Simulation summary

With PET-OMAD-S (machine-learned potential), we obtain for intermetallic Sr4Pd2Au (R-3m) an energy of formation of -0.49 eV/atom.

Calculations on ZrTa3Si3Ge (Pm) with DFT-LDA (remark: doubtful: it includes the strain energy of another functional's geometry) yield an energy of formation of -0.50 eV/atom.

With DFT (PBEsol), we obtain for ditantalum boride (I4/mcm) an energy of formation of -0.56 eV/atom.

Calculations on intermetallic Y4Ag3Cd (P4/mmm) with DFT (PBEsol) yield an energy of formation of -0.35 eV/atom.

With r²SCAN+rVV10, we obtain for PbCdSe2 (lead cadmium selenide) (Amm2) an energy of formation of -0.52 eV/atom.

With N12, we obtain for Zr3CrSe6 (zirconium chromium selenide) (R-3) an energy of formation of -1.12 eV/atom.

Calculations on Zr12Al5TlN6 (P-62m) with vdW-DF2 (remark: doubtful: it includes the strain energy of another functional's geometry) yield an energy of formation of -1.00 eV/atom.

Calculations on Sc6SeTe8 (P3m1) with SevenNet-l3i5 (machine-learned potential) (remark: doubtful: it includes the strain energy of another functional's geometry) yield an energy of formation of -1.24 eV/atom.

With PBEsol+D3(BJ), we obtain for Lu2SSe2 (C2) (remark: doubtful: it includes the strain energy of another functional's geometry) an energy of formation of -1.92 eV/atom.

With r2SCAN meta-GGA, we obtain for LiZnSeH (R-3m) an energy of formation of -0.67 eV/atom.

With DFT (PBEsol), we obtain for intermetallic Ru2ZnGa (I4/mmm) an energy of formation of 0.01 eV/atom.

Calculations on intermetallic CoNi2Sn3 (P-3m1) with AM05 yield an energy of formation of -0.03 eV/atom.

Calculations on intermetallic CrFe5Pd2 (I4/mmm) with DFT (PBEsol) (remark: doubtful) yield an energy of formation of 0.05 eV/atom.

Calculations on Ba2Ag4InSi3 (barium silver indium silicide) (P-4m2) with PET-OMat-S (machine-learned potential) yield an energy of formation of -0.20 eV/atom.

With rSCAN, we obtain for IrPtNi2Al4 (R-3m) (remark: doubtful: it includes the strain energy of another functional's geometry) an energy of formation of -0.86 eV/atom.

Calculations on CsMnNiCl6 (cesium manganese nickel chloride) (P312) with r2SCAN meta-GGA (remark: doubtful: it includes the strain energy of another functional's geometry) yield an energy of formation of -1.43 eV/atom.

With RPA@r²SCAN, we obtain for InSbTe3 (P3m1) an energy of formation of -0.22 eV/atom.

Calculations on WC2 (tungsten carbide) (R-3m) with DFT (PBEsol) yield an energy of formation of 0.96 eV/atom.

Calculations on Ti3Mn2Pd (P4/mmm) with DFT (PBEsol) yield an energy of formation of -0.46 eV/atom.

With r2SCAN meta-GGA, we obtain for Al2TeSe (P-3m1) (remark: doubtful: it includes the strain energy of another functional's geometry) an energy of formation of -0.62 eV/atom.

Calculations on Au4CuZnGa2 (P4/mmm) with DFT (PBEsol) yield an energy of formation of -0.16 eV/atom.

Calculations on TiWPt2Si4 (titanium tungsten platinum silicide) (P2/m) with LAK (remark: doubtful: it includes the strain energy of another functional's geometry) yield an energy of formation of -0.32 eV/atom.

With DFT (PBEsol), we obtain for Ge2Sn7C (Imm2) an energy of formation of 0.39 eV/atom.

Calculations on SrCu3Sn4O12 (strontium copper tin oxide) (Im-3) with AM05 (remark: doubtful: it includes the strain energy of another functional's geometry) yield an energy of formation of -1.45 eV/atom.

Calculations on BaPdS2O (Cmcm) with r²SCAN+D3(BJ)-ATM yield an energy of formation of -1.26 eV/atom.

Calculations on Mo3Co3Pt2 (Pmm2) with HSE06 hybrid DFT (remark: doubtful) yield an energy of formation of -0.08 eV/atom.

With r2SCAN meta-GGA, we obtain for Fe3GaGe2 (iron gallium germanide) (P6/mmm) (remark: doubtful) an energy of formation of -0.07 eV/atom.

Calculations on TaV3B4 (tantalum vanadium boride) (P-1) with SevenNet-l3i5 (machine-learned potential) yield an energy of formation of -0.80 eV/atom.

With r²SCAN+D4, we obtain for C10H6Br2N2O4 (P-1) an energy of formation of -0.29 eV/atom.

Calculations on GaAl2N2As (P3m1) with AM05 (remark: doubtful: it includes the strain energy of another functional's geometry) yield an energy of formation of -0.58 eV/atom.

Calculations on TaNb2Si6 (tantalum niobium silicide) (P1) with HSE06 hybrid DFT (remark: doubtful: it includes the strain energy of another functional's geometry) yield an energy of formation of -0.60 eV/atom.

With r2SCAN meta-GGA, we obtain for CsY2H7 (cesium yttrium hydride) (Cmmm) an energy of formation of -0.50 eV/atom.